Simulation summary

Q: What does r2SCAN+rVV10 give for VU₂Ba₃S₉ in No. 164?
A: The ΔE to next VB (same spin) is 0.00 eV.

Task: estimate the r2SCAN + SOC result for C₁₁H₈FNO in No. 2.
Answer: energy separation of the spin-split valence bands 0.00 meV, k-linear spin-splitting coefficient of the valence band 0.00 eV Å, spin splitting Δ_CB 0.00 meV and spin-splitting coefficient α_CB 0.00 eV Å

Task: estimate the r2SCAN+rVV10 shifted to the HSE06 gap result for K₂Rb₄SbAs in No. 187.
Answer: long-wavelength refractive index 2.56, ion-clamped dielectric constant 6.55, optical constant n at 589 nm 2.57, birefringence in the long-wavelength limit 0.160, birefringence value (Δn) at λ = 589 nm 0.019 and threshold energy for direct absorption of 1 per micrometer 0.89 eV

Task: estimate the r2SCAN+rVV10 result for LaAgCsBr₅ in No. 15.
Answer: mean Cs Bader volume 39.8 Å^3, mean Ag Bader volume 25.3 Å^3, mean La Bader volume 21.8 Å^3 and mean Br Bader volume 42.5 Å^3